{"formula": "vacancy-compensated Sr-doped Pca2₁ HfO₂, Sr on 3.12% of cation sites and vacancies on 1.56% of O sites", "case": "+3% biaxial strain relative to the polar phase's (001) plane, lowest-energy orientation for this phase, one Hf₃₁SrO₆₃ SQS cell", "xc": "r²SCAN+rVV10", "mean Bader net atomic charge on strontium [e]": 1.60, "mean Bader net atomic charge on hafnium [e]": 2.73, "mean Bader net atomic charge on oxygen [e]": -1.37}
{"formula": "Sr-doped tetragonal (P42/nmc) HfO₂ with Sr on 6.25% of cation sites and compensating vacancies on 3.12% of O sites", "case": "+2% biaxial strain relative to the polar phase's (111) plane, lowest-energy orientation for this phase, one Hf₃₀Sr₂O₆₂ SQS cell", "xc": "r²SCAN+rVV10", "remark": "the tetragonal cell is distorted, and is tetragonal only on average", "mean Bader net atomic charge on strontium [e]": 1.60, "mean Bader net atomic charge on hafnium [e]": 2.73, "mean Bader net atomic charge on oxygen [e]": -1.37}